First-principles data

PBE0-D3(BJ)//ωB97X-D3(BJ) gives the gas-phase abstraction reaction of ReF₆ with SiCl₃ to give ReF₅ and SiCl₃F (remark: the same calculation in ωB97M-V missed its lab check on transition metals' reaction enthalpies; strong spin-orbit coupling is left out) a ΔrH(298 K) of -250.4 kJ/mol. PBE0-D3(BJ)//ωB97X-D3(BJ) predicts that the vapor-phase conversion of GaH₂(CH₃) and SiH₄ into GaH₃ and SiH₃CH₃ by exchange of ligands (remark: not checked against measurements) has a ΔrH(298 K) of -8.5 kJ/mol. PW6B95-D3(BJ)//ωB97X-D3(BJ) predicts that the gas-phase conversion of TaF₅ to Ta(CH₃S)F₄ via protonolysis by CH₃SH with release of HF (remark: the same calculation in ωB97M-V missed its lab check on transition metals' reaction enthalpies) has a ΔrH(298 K) of 58.4 kJ/mol. r2SCAN-D4//ωB97X-D3(BJ) gives the vapor-phase conversion of TiI₄ and In(CH₃)₃ into Ti(CH₃)I₃ and In(CH₃)₂I by exchange of ligands (remark: not checked against measurements) a ΔrH(298 K) of -26.3 kJ/mol. PBE0-D3(BJ)//ωB97X-D3(BJ) predicts that the gas-phase conversion of WOF₄ to WO(SiCl₃)F₃ via silylation by Si₂Cl₆ with release of SiCl₃F (remark: not checked against measurements) has a ΔrH(298 K) of -3.6 kJ/mol. CCSD(T)//ωB97X-D3(BJ) gives the vapor-phase conversion of NbH₂Cl₃ and AlH₃ into NbH₃Cl₂ and AlH₂Cl by exchange of ligands (remark: not checked against measurements) a ΔrH(298 K) of -36.6 kJ/mol. r2SCAN-D4//ωB97X-D3(BJ) predicts that the vapor-phase conversion of TaI₅ and SiH(CH₃)₃ into TaHI₄ and SiI(CH₃)₃ by exchange of ligands (remark: not checked against measurements) has a ΔrH(298 K) of -3.6 kJ/mol. r2SCAN-D4//ωB97X-D3(BJ) gives the gas-phase ligand exchange MoH2(EtCp)2 + AlCl3 → MoH(EtCp)2Cl + AlHCl2 (remark: not checked against measurements) a ΔrH(298 K) of 81.7 kJ/mol. PW6B95-D3(BJ)//ωB97X-D3(BJ) gives the vapor-phase conversion of HfI₄ and Zn(C₂H₅)₂ into Hf(C₂H₅)I₃ and Zn(C₂H₅)I by exchange of ligands (remark: not checked against measurements) a ΔrH(298 K) of -9.3 kJ/mol. CCSD(T)//ωB97X-D3(BJ) gives the gas-phase abstraction reaction of SiCl(CH₃)₃ with NH₂ to give SiCl(CH₂)(CH₃)₂ and NH₃ a ΔrH(298 K) of -22.1 kJ/mol. CCSD(T)//ωB97X-D3(BJ) gives the gas-phase protolysis In(CH3)3 + CH3SH → In(CH3S)(CH3)2 + CH4 a ΔrH(298 K) of -116.3 kJ/mol. PBE0-D3(BJ)//ωB97X-D3(BJ) predicts that the gas-phase addition pathway from RuO₄ + H₂S to RuO₃(OH)(SH) (remark: not checked against measurements; a species has a lower, rearranged form; a ground state's spin is unsure) has a ΔrH(298 K) of 47.7 kJ/mol.